DFT results

According to r²SCAN+rVV10, Ba2Sr3Sb3 [P63/mcm] (remark: the magnetic order is undecided) has a maximum atomic magnetic moment μ_max of 0.05 μB, a saturation magnetisation μ_0M_s of 0.03 T and an unsigned degree of spin polarisation at EF of 4 %.
At the DFT (r2SCAN) level, alpha-gallium oxide [R-3c] shows a magnetic moment per atom of 0.00 Bohr magnetons per atom.
At the DFT (r2SCAN) level, YMoN3 [C2/c] shows a magnetic moment per atom of 0.00 Bohr magnetons per atom.
At the HSE06+D3 level, InSnI3 [R-3] shows a calculated minimum direct band gap of 1.60 eV and a density of 4.84 g/cm³.
According to DFT (r2SCAN), ScZrN2 [P4/nmm] has a density of 5.82 g/cm³, a formation energy ΔEcp relative to the most competing phases of 13 meV/atom, a crystal binding energy relative to isolated atoms of 6.91 eV atom⁻¹ and a DOS at the Fermi level of 0.22 per eV per atom.
According to r²SCAN+rVV10, the (100) PdRuSbTe3 surface [Pca21] has a surface energy per unit area of 0.83 J/m².
At the hybrid DFT (HSE06) level, ordered W0.6Mo0.4O3 [Pnma] shows a calculated E_gap of 2.74 eV.
According to hybrid DFT (HSE06), ZnVO3 [P-1] has a calculated E_gap of 2.49 eV.
According to DFT (r2SCAN), Zr2OsAl3 [P63/mmc] has a Fermi velocity (RMS average) of 3.11 10⁵ m/s, a plasma frequency ωp along a of 2.18 eV, an intraband plasma frequency for b-axis polarisation of 2.18 eV and an ωp,c of 3.85 eV.
According to DFT (r2SCAN), LiAlB8 [Pmn21] has a G of 136 GPa and an E of 317 GPa.
According to r²SCAN+rVV10, the (100) surface of Na2GeSe3 [Cmc21] has an IP of 5.03 eV.
When BaCeO3 (Pnma) is measured, the band gap is 3.2 eV (perovskite). At the r²SCAN+U level, orthorhombic perovskite barium cerate [Pnma] shows a calculated E_gap of 2.51 eV.
At the an optimally tuned hybrid (PBE-based) level, ScH2Br [R-3m] shows a tuned fraction of short-range exact exchange of 26.5 % and a spatial spread of the Wannier orbital on which the hybrid functional is tuned of 1.72 Å².
According to DFT (r2SCAN), NdHoSiO4Te [Pbcm] (remark: 4f moments left out) has a magnetic moment per atom of 0.00 Bohr magnetons per atom.
At the optB86b-vdW level, SrSnSe2 [P4/nmm] shows a ΔHf of -1.29 eV atom⁻¹.
According to r²SCAN+U, MgNiO2 [P4/mmm] has a bulk modulus B0 of 189 GPa.